Crystal; Space group; System; Functional; Remark; Result
BH adsorbed on W(110); -; 1.14 nm² of surface per periodic cell; r2SCAN+rVV10//rev-vdW-DF2; -; "adsorbate formation energy averaged over the layer, 20.2 nm⁻², with chemical potentials set by BH3(g) and H2(g) -1.78 eV; adsorbate formation energy averaged over the layer, 23.7 nm⁻², with chemical potentials set by BH3(g) and H2(g) -1.54 eV"
α-quartz SiO2; P3221; vacancy of O next to a vacancy of Si, charge -1, spin 1/2, about C1 symmetry, nucleus: Si with 4 O at 1.60 to 1.62 Å, 6.52 Å from the atom with the most spin; r2SCAN on HSE06 geometries; the isotropic part lacks core polarization; "²⁹Si Fermi contact term -1.94 MHz; A_dip(²⁹Si) (A∥ = A_iso + 2A_dip) -0.47 MHz"
low-density amorphous InGaZnO4 (4.75 g/cm³); -; "Zn atom (neighbours O at 1.85 and 1.96 Å; H at 1.55 Å; nearest metal In at 3.24 Å; 1.55 Å from the defect) at interstitial H (charge -1; as H on metal; nearest metals Zn at 1.6 Å, In at 2.5 Å, Zn at 2.7 Å, Zn at 3.0 Å and In at 3.1 Å)"; HSE06 ΔSCF on r2SCAN geometries; "not checked against measurements; a learned potential made the glass; usually not the lowest form at this charge; includes a lasting rearrangement of the glass; without the cell's charged background, about 0.2 eV higher per unit of positive charge"; Zn 2p chemical shift in binding energy, referenced to the average of all Zn sites in the defect-free film 0.69 eV
the gas-phase dissociation H2CN → HCN + H; -; parent molecule: methaniminyl radical; CCSD(T)//ωB97X-D3(BJ); not checked against measurements; D_0 1.07 eV